[LAK on r²SCAN geometries] amorphous gallium-zinc oxide (1:2 Ga:Zn), O atom (of a hydroxyl; neighbours Ga at 1.92 Å (which has 4 O), Zn at 2.08 Å (4 O), Zn at 2.22 Å (5 O); H at 0.970 Å; 0.97 Å from the defect) at interstitial H (charge +1; as a hydroxyl; nearest metals Ga at 2.4 Å, Zn at 2.5 Å, Zn at 2.6 Å, Ga at 2.8 Å and Zn at 3.1 Å) (remark: such values missed their lab check; a learned potential made the glass): C_Q (e²qQ/h) of ¹⁷O = -6.37 MHz, EFG asymmetry parameter η = 0.39
[r²SCAN+rVV10] clean Cu(111), reaction HfCp(NMe2)3 → C11H22HfN3* + H* (by C-H scission; HfCp(NMe2)3 = (cyclopentadienyl)tris(dimethylamido)hafnium) at a full inhibitor layer of CF3COOH (bound by CF3COOH → C2O2F3* + ½ H2; 6.1 per nm²), 1.48 nm² cell (remark: not checked against measurements; a surface atom is drawn up, over an unknown barrier; the inhibitors move aside, over an unknown barrier): reaction energy before product desorption, relative to the separated reactants = 1.28 eV
[r²SCAN+rVV10] AlN (10-10) facet with one Al–NH₂ bond per top Al and one N–H bond per top N, reaction N-H* + GaMe3 → N-GaMe2* + CH4 (first ligand exchange), 0.93 nm² cell (remark: charges from the smooth valence density): QTAIM charge on the reacting Ga atom at the transition state = 1.41 e, QTAIM charge on the reacting C atom at the transition state = -0.43 e
[ωB97M-V//ωB97X-D3(BJ)] gaseous SiMe3(NHSiMe3), name: hexamethyldisilazane (HMDS): energy of the optimised cation relative to the vertically ionised molecule = -0.46 eV